{"compound": "CoCu6Al", "space_group": "Pmmm, no. 47", "system": "Ni_Co, 1 in 4", "method": "BEEF-vdW", "density of states within about 0.4 eV of the Fermi level [states/eV per atom]": 0.467, "spin polarisation near the Fermi level [%]": -8.50, "net spin moment of the cell [μB]": 1.23, "largest spin moment on one atom [μB]": 1.369}